GeO8SnTi2 [No. 2] by GGA-PBEsol (remark: doubtful: the cell and its end members may not have kept one structure) → alloy formation enthalpy from the C2/m parent compounds Sn3GeO8 and Ti3GeO8 27.40 meV atom⁻¹